Q: What does r2SCAN give for Tm2GaSiSe4 (P-3m1) (remark: 4f moments left out)?
A: The magnetic moment is 0.00 μB/atom.

Q: What does r2SCAN+rVV10 give for InMo$_2$NaO$_8$ (I$\bar{4}$)?
A: The magnetic moment is 0.00 μB/atom.

Task: estimate the r2SCAN result for Hf$_6$Hg$_3$N$_4$ (R$\bar{3}$m).
Answer: magnetic moment 0.00 μB/atom

Task: estimate the r2SCAN result for KMo4C14S8 (P3).
Answer: magnetic moment 0.00 μB/atom

Q: What does r2SCAN give for O$_6$STe (C2/m)?
A: The magnetic moment is 0.00 μB/atom.

Q: What does r2SCAN give for Ca3MgAl8 (P-4m2)?
A: The magnetic moment is 0.00 μB/atom.

Q: What does HSE06 give for Ba$_2$O$_4$Ti (Fmm2)?
A: The magnetic moment is 0.00 μB/atom.

Q: What does r2SCAN+U give for Ge$_3$Ni$_3$O$_{12}$V$_2$ (I2$_1$2$_1$2$_1$) (remark: the magnetic order is undecided)?
A: The magnetic moment is 0.10 μB/atom.

Task: estimate the r2SCAN result for FeTiN2 (Pmma).
Answer: magnetic moment 0.00 μB/atom

Q: What does r2SCAN give for TaMnRu2 (Fm-3m)?
A: The magnetic moment is 0.00 μB/atom.

Q: What does r2SCAN give for Hf$_3$N$_2$Ta (Cmcm)?
A: The magnetic moment is 0.00 μB/atom.

Q: What does r2SCAN+rVV10 give for AuCd$_4$ (I4/m)?
A: The magnetic moment is 0.00 μB/atom.

Q: What does r2SCAN+rVV10 give for F$_7$Ga$_7$O$_9$Pb (P2)?
A: The magnetic moment is 0.00 μB/atom.

Task: estimate the r2SCAN+rVV10 result for Al$_2$CaTe$_4$ (R$\bar{3}$m).
Answer: magnetic moment 0.00 μB/atom

Q: What does r2SCAN give for Ba$_3$I$_2$O$_5$Sc$_2$ (I4/mmm)?
A: The magnetic moment is 0.00 μB/atom.

Q: What does PBEsol give for ordered Rh$_3$Ge$_{0.5}$Si$_{0.5}$As (Amm2)?
A: The magnetic moment is 0.00 μB/atom.